First-principles data

Q: What does r²SCAN (on a learned potential's structures, which DFT didn't relax again where its forces were small, with any size correction from that potential's own relaxations) give for orthorhombic ULi₂O₄ [Pbam, orthorhombic] (ion: Li, by: vacancy, directions: 1)?
A: The lithium vacancy migration energy is 0.14 eV.